First-principles data

At the HSE06 hybrid DFT level, the (0 1 0) surface plane of B₃NPAs [Cm, monoclinic] (5.9 Å film) (remark: doubtful: it includes the strain energy of another functional's geometry) shows a γ_surf of 0.12 J/m2.

At the HSE06 hybrid DFT level, the (1 0 0) surface plane of Zn₂Ag₂Ca [I4/mmm, tetragonal] (4.2 Å film) (remark: doubtful: it includes the strain energy of another functional's geometry) shows a γ_surf of 0.77 J/m2.